Calculated properties

Ta4Re3Ir (space group No. 47) was studied in GGA-PBEsol, where its enthalpy of formation equals -0.37 eV atom⁻¹.